{"compound": "GaLuOY2", "space_group": "P4/mmm", "system": "at a pressure of 15 GPa", "method": "PBEsol", "density of states within about 0.2 eV of the Fermi level [states/eV per atom]": 0.425}
{"compound": "Co3GeNiSi3", "space_group": "R3", "method": "HSE06", "density of states within about 0.2 eV of the Fermi level [states/eV per atom]": 0.270}